formula  case  theory  remark  saddle-point energy relative to the isolated reactants [eV]  activation barrier from the adsorbed state [eV]  inhibitor-induced shift in transition-state energy (inhibited minus uninhibited surface, each at its best site) [eV]  reaction energy to the adsorbed products, relative to the separated reactants [eV]  E(separated products) − E(separated reactants) [eV]
fluorine-functionalized amorphous HfO$_{2}$ at a coverage of 6.7 F/nm²  reaction Ru(tmm)(CO)3 → Ru(tmm)(CO)2* + CO (Ru(tmm)(CO)3 = tricarbonyl(trimethylenemethane)ruthenium) at a full inhibitor layer of butanethiol (bound by BuSH + F* → C4H9S* + HF; 4.2 per nm²), less one molecule per cell,, 1.19 nm² cell  ωB97M-V//r2SCAN+rVV10  not checked against measurements; one patch of a glass that a learned potential made; the slab has a lower form  0.89  1.75  0.14  0.63  0.64